Computed values

According to Meep, on r²SCAN, Rh7Sn3H2 (Cmmm) has a wire-grid extinction ratio (ER) at λ = 193 nm of 24.2 dB and a transmission of the wire grid at 193 nm of 28 %. According to r²SCAN+rVV10, ScNbTc (P4/nmm) has a shear modulus of 70 GPa and a Young's modulus (Y) of 176 GPa.